Computed values

According to r2SCAN+rVV10, SiMe3(NMe2) adsorbed on Si(111), with one Cl on each top Si atom (coverage 0.87 per nm², intact) has a shortest non-bonded adsorbate N to surface Cl distance of 3.05 angstrom and a largest change in Si-C bond length on adsorption of -0.010 angstrom.
At the r2SCAN+rVV10 level, NF3 on Ge(100)-(2×1) with each dimer atom capped by a single Cl (coverage 0.78 per nm², intact) (remark: at best metastable, as a reacted form is lower in r2SCAN+rVV10) shows a shortest non-bonded adsorbate N to surface Cl distance of 3.42 angstrom and a largest change in F-N bond length on adsorption of 0.002 angstrom.